Calculated properties

* trigonal SeSiZn3 (P3m1, No. 156), sheet, 2-layer: r2SCAN+rVV10 density of states within about 0.2 eV of the Fermi level 0.184 states/eV per atom
* orthorhombic chromium tetraboride (Immm, No. 71): WC density of states within about 0.2 eV of the Fermi level 0.101 states/eV per atom
* trigonal FeNiTe2 (P-3m1, No. 164): GGA-PBE density of states within about 0.2 eV of the Fermi level 0.971 states/eV per atom, mean Fermi velocity 2.906 10⁵ m/s
* Cu5Al (P2/m): GGA-PBEsol density of states within about 0.2 eV of the Fermi level 0.316 states/eV per atom